Computed values

Formula; Space group; Theory; Volume [Å³/atom]
CaGdNi8B2; #191; PBE+U; 12.6